DFT results

When double perovskite strontium aluminum tantalate (space group Fm-3m) is calculated with HSE06 hybrid DFT, the formation energy per atom is -3.17 eV/atom.

When Tl2PdAs4Se6S2 (space group P-1) is calculated with HSE06 hybrid DFT, the theoretical band-gap energy is 1.53 eV.

When Ta(AsO3)(TeO3) (space group P21) is calculated with r²SCAN+rVV10, the shear modulus μ is 34 GPa and the Young's modulus is 81 GPa.

We ran r2SCAN meta-GGA on LuMnGa (space group Pnma) and found that its largest site-resolved magnetic moment is 3.83 μB, its saturation magnetisation μ_0M_s is 0.00 T, its absolute value of the spin polarization at E_F is 0.00 % and its energy change from FM to the most stable non-FM ordering is -89 meV per magnetic atom.

We ran HSE06 hybrid DFT on CdAu2SnO4 (space group P2/m) and found that its theoretical band-gap energy is 0.85 eV.

When Mg2HgTe3 (space group Fdd2) (temperature: 300) is calculated with r2SCAN meta-GGA, the largest eigenvalue of κ_lat (r2SCAN, phonon BTE, T = 300 K) is 1.18 W/m·K, the isotope-pure κ_ph at room temperature, averaged over directions (BTE, r2SCAN) is 1.09 W/m·K, the relative weight of four-phonon processes in the scattering of heat-conducting phonons at room temperature (r2SCAN Boltzmann transport) is 22.8 %, the mean free path above which phonons carry half of the heat at room temperature (Boltzmann transport, r²SCAN) is 101.0 nm, the r2SCAN phonon thermal conductivity in the a direction at room temperature from Boltzmann transport theory is 0.98 W/m·K and the lattice thermal conductivity along the b axis at room temperature (BTE, r2SCAN) is 1.09 W/m·K.

We ran r2SCAN meta-GGA on PbZr2O2 (space group I4/mmm) (remark: the magnetic order is undecided) and found that its magnetic moment per atom is 0.00 μ_B/atom.

We ran r2SCAN meta-GGA on LaNiGa2 (space group Cmcm) and found that its shear modulus μ is 38 GPa and its Young's modulus is 100 GPa.

When MgHgSi2As4 (space group I-4) is calculated with strained cells' levels (r²SCAN, without spin-orbit coupling), the conduction-band deformation potential is 5.8 eV.

We ran time-dependent r²SCAN on LaBS3 (space group Pna21) and found that its energy loss at the strongest EEL peak by time-dependent density functional theory is 22.4 eV.

We ran r2SCAN meta-GGA on the (105) face of ordered PtHg0.2Zn0.8 (space group P4/mmm) and found that its surface energy σ is 1.32 J/m^2.

When ScBO3 (space group R32) is calculated with r2SCAN meta-GGA, the magnetic moment per atom is 0.00 μ_B/atom.

We ran r2SCAN meta-GGA on half-Heusler ZrCoBi and found that its incompressibility is 131 GPa.

When Cs4TiSiAs4 (space group I222) (temperature: 300) is calculated with r2SCAN meta-GGA, the largest eigenvalue of κ_lat (r2SCAN, phonon BTE, T = 300 K) is 1.32 W/m·K, the isotope-pure κ_ph at room temperature, averaged over directions (BTE, r2SCAN) is 0.65 W/m·K, the relative weight of four-phonon processes in the scattering of heat-conducting phonons at room temperature (r2SCAN Boltzmann transport) is 10.9 %, the mean free path above which phonons carry half of the heat at room temperature (Boltzmann transport, r²SCAN) is 5.1 nm, the r2SCAN phonon thermal conductivity in the a direction at room temperature from Boltzmann transport theory is 0.35 W/m·K and the lattice thermal conductivity along the b axis at room temperature (BTE, r2SCAN) is 0.25 W/m·K.

We ran r²SCANh, of the electrons alone, at long wavelengths on lutetium tungstate (space group Pba2) and found that its n is 1.759 and its birefringence magnitude is 0.042.

When ThPt2Sn (space group P63/mmc) is calculated with r2SCAN meta-GGA, the formation energy per atom is -1.06 eV/atom.

When BeSiS3 (space group P-42m) is calculated with r2SCAN meta-GGA, the incompressibility is 47 GPa.

We ran r²SCAN+rVV10 on LiGaTe2 (space group P-4m2) and found that its theoretical band-gap energy is 1.06 eV. When LiGaTe2 (chalcopyrite, I-42d) is measured, the band gap is 2.41 eV (single crystal, 298 K).

When VRu2Rh8Ir (space group P4/mmm) is calculated with r2SCAN meta-GGA, the hyperbolic bandwidth is 0.00 eV, the chroma in the L*a*b* color space is 2, the lightness L* is 91, the CIELAB red–green component is 0.00, the CIELAB yellow-blue coordinate b* is 2 and the lowest plasma energy ħω_p over all polarisations is 4.82 eV.

When Cu4Si (space group P213) is calculated with r2SCAN meta-GGA, the magnetic moment per atom is 0.00 μ_B/atom.

When WNiB2 (space group Pnma) is calculated with r2SCAN meta-GGA, the ρ_calc is 12.07 g/cm³, the formation energy ΔE_cp relative to the most competing phases is 32 meV per atom, the atomization energy per atom is 6.59 eV/atom and the total DOS at the Fermi energy is 0.22 per eV per atom.

When Hf3B2N2 (space group R-3m) is calculated with r2SCAN meta-GGA, the incompressibility is 266 GPa.

We ran DFT (PBEsol) on Na2NiBeGa4As3 (space group R3m) and found that its resistivity ρ at 300 K is 26.7 uOhm cm.

When BaMg4Cd2 (space group P42/mnm) is calculated with r2SCAN meta-GGA, the formation energy per atom is -0.18 eV/atom.

We ran HSE06 hybrid DFT on Ag2Be5S6 (space group P-4m2) and found that its formation energy per atom is -0.86 eV/atom.

When lutetium borate (space group P63/m) is calculated with PBE0 (remark: without LO-TO splitting), the ω_max(Γ) is 1399 cm^-1.

When Ti6Ta2CN7 (space group R-3m) is calculated with r2SCAN meta-GGA, the incompressibility is 301 GPa.

When the (111) face of Ta6O (space group P-1) is calculated with r2SCAN meta-GGA, the vacuum work function is 4.46 eV.

When Cu2MgSnS4 (space group I-42m) is calculated with an optimally tuned hybrid (PBE-based), the tuned short-range Fock exchange fraction α is 24.4 % and the Wannier function spread (tuning orbital) is 3.64 Å².

When CsZn7Tl3Ga3Sb13 (space group R3c) (temperature: 300) is calculated with Boltzmann equation in PET-MAD, on a structure that the potential relaxed and DFT didn't, the MLIP-BTE fraction of phonon thermal conductivity arising from intermode tunneling at room temperature is 46.24 %, the four-phonon scattering rate normalized to the total rate for heat-carrying phonons at room temperature (BTE with MLP force constants) is 13.3 %, the phonon mean free path at 50% cumulative lattice thermal conductivity at room temperature (BTE, machine-learning potential) is 3.9 nm, the aa component of the lattice thermal conductivity tensor at room temperature (phonon Boltzmann equation, ML interatomic potential) is 0.31 W/m·K, the κ_L along b at room temperature (BTE, MLIP) is 0.31 W/m·K and the lattice contribution to the c-axis thermal conductivity at room temperature from Boltzmann transport theory with a machine learning potential (MLP) is 0.30 W/m·K.

We ran HSE06+D3 on astatine monobromide (space group Cmc21) and found that its HSE06 Raman shift of the most intense line is 196 cm^-1, its absolute Raman efficiency of the dominant line above 50 cm⁻¹ at the HSE06 level is 22708.4 10⁻⁹ per cm and steradian, its sum of HSE06 scattering efficiencies of all Raman peaks above 50 cm⁻¹ excluding longitudinal optical phonons is 53457.3 10⁻⁹ per cm and steradian, its area of the most intense Raman band as a percentage of the total spectral area (HSE06) is 42 % and its frequency of the highest optical mode at Γ calculated with the HSE06 hybrid functional, neglecting LO–TO splitting is 196 cm^-1.

We ran HSE06, on the structure from r²SCAN+rVV10, of the electrons alone, at long wavelengths on Pb4HfS6 (space group R-3c) and found that its HSE06 birefringence is 0.211 and its HSE06 refractive index is 3.213.